Simulation summary

- strontium lanthanum silver selenide SrLaAgSe3 [Pnma]: r2SCAN+rVV10 hole effective mass along b 1.2 m_0, hole eff. mass (c direction) 1.3 m_0, hole effective mass along [100] 1.8 m_0
- TlMoO2F3 [Imma]: r2SCAN+rVV10 hole effective mass along [100] 1.4 m_0, hole effective mass along b 3.2 m_0, hole eff. mass (c direction) 3.6 m_0
- uranyl molybdate (UMoO6) [P21/c]: r2SCAN hole effective mass at 3 degrees from the crystallographic c direction 5.1 m_0, hole effective mass at 3 degrees from the direction perpendicular to the bc plane 8.1 m_0, hole effective mass along b 18 m_0
- Rb2Bi(IO3)5 [Aem2]: r2SCAN hole eff. mass (c direction) 2.3 m_0, hole effective mass along b 2.7 m_0, hole effective mass along [100] 5.3 m_0
- Na6(PF6)F6 [P-1]: r2SCAN hole effective mass at 12° from [011] 37 m_0
- sodium strontium neptunium bromide Na2SrNpBr8 [P2/m]: r2SCAN+rVV10 hole effective mass at 8° from [101] 3.6 m_0, hole effective mass at 5° from [10−1] 7.7 m_0, hole effective mass along b 34 m_0
- calcium vanadate fluorapatite (Ca5V3O12F): r2SCAN hole effective mass in the ab plane 14 m_0, hole eff. mass (c direction) 10 m_0
- strontium chromium fluoride SrCrF6 [C2/m]: r2SCAN+U hole effective mass along b 4.0 m_0, hole effective mass at 29° from the a axis 4.5 m_0, hole effective mass at 29° from the normal to the ab plane 11 m_0
- cadmium palladium fluoride CdPdF4 [I4/mcm]: r2SCAN hole effective mass in the ab plane 21 m_0, hole eff. mass (c direction) 6.0 m_0
- C5H6Br2S5 [P-1]: r2SCAN+rVV10 hole effective mass at 3° from [10−1] 1.4 m_0, hole effective mass at 28° from [101] 5.7 m_0, hole effective mass at 7° from the normal to the ac plane 31 m_0
- TlNpSe2Cl [P21/m]: r2SCAN+rVV10 hole effective mass along b 1.5 m_0, hole eff. mass (c direction) 1.8 m_0
- zirconium tin selenide ZrSnSe3 [C2/m]: r2SCAN+rVV10 hole effective mass at 15° from the a axis 0.47 m_0, hole effective mass at 15° from the normal to the ab plane 0.88 m_0, hole effective mass along b 1.7 m_0